Calculated properties

vdW-DF-cx predicts that CaLaIrNi (Amm2, orthorhombic) has a V/N of 22 Å3/atom.

BEEF-vdW gives In2Al4PSb5 (P3m1) a reflectance R at λ = 589 nm of 41.07 %, a n at 589 nm of 4.438, an Im(ñ) at 589 nm of 0.743, a n at 193 nm of 0.828 and an Im(ñ) at 193 nm of 2.153.

DFT (PBEsol) gives In4AlN2As3 (Cm, monoclinic) a ΔEf of 0.0 eV/atom.

DFT (r2SCAN) predicts that CaYZn2Ga2 (P-3m1, trigonal) (biaxial ε∥ = +2%, (0001) plane) has a near-Fermi-level density of states (DOS, window half-width ≈ 0.2 eV) of 0.363 states/eV per atom, a strain energy of 7.172 meV per atom and a mean in-plane stress σ∥ (positive = tensile) of 2.707 GPa.

TPSS predicts that Ga5AlSb4As2 (Cm) (remark: doubtful: it includes the strain energy of another functional's geometry) has a ΔEf of -0.2 eV/atom.

hybrid DFT (HSE06) predicts that CaAl2Po4 (I422) (remark: doubtful: it includes the strain energy of another functional's geometry) has a ΔEf of -0.7 eV/atom.

DFT-LDA gives CaPb2Te3 (I4/mmm) a V/N of 32 Å3/atom.

LDA+U predicts that CdCrF6 (R-3) has a max. atomic spin moment ms of 1.734 Bohr magnetons.

DFT (PBEsol) gives TiRu4Al3 (P4/mmm, tetragonal) a near-Fermi-level density of states (DOS, window half-width ≈ 0.2 eV) of 0.734 states/eV per atom.

WC predicts that TlIrS2 (P63/mmc) has a near-Fermi-level density of states (DOS, window half-width ≈ 0.2 eV) of 0.252 states/eV per atom.

DFT (r2SCAN) predicts that LiYbGa (P-6m2, hexagonal) has a near-Fermi-level density of states (DOS, window half-width ≈ 0.2 eV) of 0.612 states/eV per atom.

DFT (PBEsol) predicts that BaHfTa2O8 (P-3m1, trigonal) has a ΔEf of -3.1 eV/atom.